## 4H-SiC (No. 186), defect pair of a vanadium atom occupying a Si lattice site and a Cl atom occupying a C lattice site, 4H polytype, charge -1, spin 3/2, on the hexagonal site of C and the hexagonal site of Si, about Cs symmetry, nucleus: C with 4 Si at 1.87 to 1.91 Å, 4.53 Å from the atom with the most spin, mean of 3 alike
r2SCAN on HSE06 geometries results
Voronoi spin population of the atom: 0.015 electrons

## InP (F-43m), C on P's site at the In core of the 90° Shockley partial, Burgers vector 1/6⟨112⟩, line along ⟨110⟩, glide plane (111), core structure: glide set, with the double-period reconstruction, one defect per 16.7 Å of line
dielectric-dependent r2SCAN hybrid on r2SCAN geometries results
remark: the same calculation in r2SCAN missed its lab check in Si; includes the potential of a charged line, which depends on the cell
binding energy to the dislocation, positive if they attract, Fermi level 64% of the way up the gap, charge +1 at the core and -1 in the bulk: 0.35 eV

## otherwise H-terminated Ge(001)-(2×1), reaction SiH2Br2(g) → SiH2Br* + Br* (dissociative adsorption) at the two atoms of one dimer (bare Ge and bare Ge), A = 2.56 nm² per surface cell
r2SCAN+rVV10 results
formed Si-Ge bond length in the final state (FS): 2.38 angstrom
formed Br-Ge bond length in the final state (FS): 2.34 angstrom

## reaction Rh(Me-amd)(CO)2* → Rh(CO)2* + Me-amd* on Rh(111) precovered with 7.6 CO per nm², 1.57 nm² cell, Me-amd: N,N'-dimethylacetamidinate
harmonic transition-state theory on rev-vdW-DF2 results
remark: this method missed its lab check on clean surfaces' barriers; any barrier to entering the layer is left out; may be too fast, as any rise to the separated fragments isn't counted
log10 of the probability of reaction per impinging gas molecule at 300 °C, provided the layer does not block it: 0.0